{"compound": "La₈AgAuAl₂", "space_group": "I4/mmm", "system": "sheared by +1.5% between the [100] and [001] axes", "method": "PBEsol", "lowest optical phonon at the zone centre (negative if imaginary) [cm⁻¹]": 37.52}
{"compound": "Ba₂Ca₂P₂O", "space_group": "I4/mmm", "method": "DD-r²SCANH", "calculated band gap [eV]": 1.5}
{"compound": "K6Ag2IBr3", "space_group": "C2", "method": "PBEsol", "bulk modulus [GPa]": 12}
{"compound": "Al₅P₂Sb₃", "space_group": "R3m", "system": "in the Ga₅P₂Sb₃ lattice", "method": "r²SCAN", "mean distance to the nearest neighbour [Å]": 2.481, "mean distance from the Al site to its 4 nearest neighbours [Å]": 2.546}